Within GGA-PBEsol, Nb<sub>2</sub>TaN<sub>3</sub> (Cmmm) is found to have a near-Fermi-level density of states (DOS, window half-width ≈ 0.4 eV) of 0.476 states/eV per atom.
Cr<sub>4</sub>Ti<sub>4</sub>CN<sub>7</sub> (Amm2) was studied in BLYP, where its near-Fermi-level density of states (DOS, window half-width ≈ 0.4 eV) equals 0.411 states/eV per atom and its DOS spin polarization near E<sub>F</sub> equals 4.02 %.
In<sub>5</sub>Ag<sub>4</sub>Au<sub>3</sub> (P3m1) was studied in PBE+D3(BJ), where its near-Fermi-level density of states (DOS, window half-width ≈ 0.4 eV) equals 0.341 states/eV per atom.
VW<sub>3</sub>Se<sub>8</sub> (P3m1) was studied in LDA, where its near-Fermi-level density of states (DOS, window half-width ≈ 0.4 eV) equals 0.235 states/eV per atom, its DOS spin polarization near E<sub>F</sub> equals -6.94 % and its maximum local spin moment equals 0.335 Bohr magnetons.
Within LDA, ordered NbAs<sub>0.5</sub>P<sub>0.5</sub> (Cm) is found to have a near-Fermi-level density of states (DOS, window half-width ≈ 0.4 eV) of 0.274 states/eV per atom.
Within PW91, ordered Ni<sub>2</sub>Ge<sub>0.25</sub>Si<sub>0.75</sub> (Pm) is found to have a near-Fermi-level density of states (DOS, window half-width ≈ 0.4 eV) of 0.427 states/eV per atom.
NbW3Se8 (Pmm2) (-1% biaxial strain in the (010) plane) was studied in r²SCAN (remark: doubtful), where its near-Fermi-level density of states (DOS, window half-width ≈ 0.4 eV) equals 0.254 states/eV per atom.
α-pentatantalum trisilicide (I4/mcm) ((110)-plane biaxial strain: -1%) was studied in GGA-PBEsol, where its near-Fermi-level density of states (DOS, window half-width ≈ 0.4 eV) equals 0.361 states/eV per atom, its energy relative to the unstrained structure equals 4.551 meV per atom and its average in-plane stress (σ<sub>xx</sub> + σ<sub>yy</sub>)/2 (tensile > 0) equals -4.589 GPa.